We ran r2SCAN on FeNb [R-3m] and found that its Nb 4d PDOS at EF (states/eV/Nb atom) is 0.80 and its Fe 3d PDOS at EF (states/eV/Fe atom) is 0.53.
We ran r2SCAN on InPt2Mg3La3 [P-62m] and found that its La 5d PDOS at EF (states/eV/La atom) is 0.83, its La 4f PDOS at EF (states/eV/La atom) is 0.11, its Pt 5d PDOS at EF (states/eV/Pt atom) is 0.13, its In 5s PDOS at EF (states/eV/In atom) is 0.011 and its In 5p PDOS at EF (states/eV/In atom) is 0.37.
We ran r²SCAN+rVV10 on Y4SiTeSe2 [P2/m] and found that its Y 4d PDOS at EF (states/eV/Y atom) is 0.54, its Si 3p PDOS at EF (states/eV/Si atom) is 0.10, its Te 5s PDOS at EF (states/eV/Te atom) is 0.003, its Te 5p PDOS at EF (states/eV/Te atom) is 0.071 and its Se 4p PDOS at EF (states/eV/Se atom) is 0.064.
We ran r2SCAN on Pt2Ni9Fe [P4/mmm] and found that its Fe 3d PDOS at EF (states/eV/Fe atom) is 0.25, its Ni 3d PDOS at EF (states/eV/Ni atom) is 0.99 and its Pt 5d PDOS at EF (states/eV/Pt atom) is 0.48.
We ran r2SCAN on Ni12Sc2As7 [P-6] and found that its Sc 3d PDOS at EF (states/eV/Sc atom) is 0.68, its Ni 3d PDOS at EF (states/eV/Ni atom) is 0.65, its As 4s PDOS at EF (states/eV/As atom) is 0.026 and its As 4p PDOS at EF (states/eV/As atom) is 0.32.
When Pd2Ba3As4 [C2/m] is calculated with r²SCAN+rVV10, the Ba 5d PDOS at EF (states/eV/Ba atom) is 0.22, the Pd 4d PDOS at EF (states/eV/Pd atom) is 0.32, the As 4s PDOS at EF (states/eV/As atom) is 0.017 and the As 4p PDOS at EF (states/eV/As atom) is 0.44.
We ran r2SCAN on Hf2Ru3Al [P4/mmm] and found that its Hf 5d PDOS at EF (states/eV/Hf atom) is 0.27, its Ru 4d PDOS at EF (states/eV/Ru atom) is 0.28 and its Al 3p PDOS at EF (states/eV/Al atom) is 0.21.
When MnV4Ti [C2/m] is calculated with r2SCAN, the Ti 3d PDOS at EF (states/eV/Ti atom) is 0.45, the V 3d PDOS at EF (states/eV/V atom) is 1.02 and the Mn 3d PDOS at EF (states/eV/Mn atom) is 0.43.